1. TaSnSSe₃ (P3m1, no. 156), Cl at the S position, 1 in every 4 substituted: r2SCAN-L (remark: doubtful: the average over energy may be far from the value at the Fermi level itself, and can even change the other way) density of states within about 0.4 eV of the Fermi level 0.293 states/eV per atom
2. V₆WMo (Amm2, no. 38), Ta at the Mo position, 1 in every 4 substituted: r²SCAN density of states within about 0.4 eV of the Fermi level 1.273 states/eV per atom
3. Ca₆TaO₈ (Fm3̄m, no. 225), Sb at the Ca position, doped with 16.7% antimony: HSE06 density of states within about 0.4 eV of the Fermi level 0.000 states/eV per atom
4. Fe₂Si (P3̄m1, no. 164), Al at the Fe position (next to 3 Fe and 5 Si), 1 in every 24 substituted: HSE06 density of states within about 0.4 eV of the Fermi level 0.329 states/eV per atom, spin polarisation near the Fermi level -28.47 %, net spin moment of the cell 52.02 μB, largest spin moment on one atom 3.012 μB
5. TiMo₂Al₈ (Cm, no. 8): r²SCAN density of states within about 0.4 eV of the Fermi level 0.404 states/eV per atom
6. Sr₂Pd₄Ga₃Al (P4̄m2, no. 115): rev-vdW-DF2 density of states within about 0.4 eV of the Fermi level 0.532 states/eV per atom
7. Y8GeSe3S3 (R-3m), neutral S interstitial, 30-atom cell: r2SCAN+D3(BJ)-ATM+SOC density of states within about 0.4 eV of the Fermi level 0.379 states/eV per atom
8. In₂Al (Fddd, no. 70), neutral Al on the In site (13-fold site), simulation box of 36 atoms: r2SCAN+D3(BJ)-ATM+SOC density of states within about 0.4 eV of the Fermi level 0.426 states/eV per atom
9. NiPdSe₂ (Pnnm, no. 58): r²SCAN density of states within about 0.4 eV of the Fermi level 0.610 states/eV per atom, energy of mixing from PdSe and NiSe in the P63/mmc structure 15.92 meV/atom
10. Sr₂Bi₃ (C2/m, no. 12), Ge at the Bi position (9-fold site), 1 in every 15 substituted: HSE06 density of states within about 0.4 eV of the Fermi level 0.340 states/eV per atom
11. Hf2NbCN2 (I4mm), Ta substituting for Hf (next to 4 C and 2 N), 1 in 10: PBEsol density of states within about 0.4 eV of the Fermi level 0.302 states/eV per atom
12. Ag₆InSb (P4/mmm, no. 123): PBEsol density of states within about 0.4 eV of the Fermi level 0.270 states/eV per atom
13. Nb₆IrNi (Pm3̄, no. 200), Au at the Ir position, 1 in every 4 substituted: r²SCAN density of states within about 0.4 eV of the Fermi level 0.918 states/eV per atom
14. CrB-type YSi: OFR2 density of states within about 0.4 eV of the Fermi level 0.530 states/eV per atom
15. Ta₃W (R3̄m, no. 166), neutral W on the Ta site, simulation box of 32 atoms: HSE06 density of states within about 0.4 eV of the Fermi level 0.860 states/eV per atom
16. ZrGaAl (Pnma, no. 62), neutral Zr on the Ga site, simulation box of 24 atoms: HSE06 density of states within about 0.4 eV of the Fermi level 0.342 states/eV per atom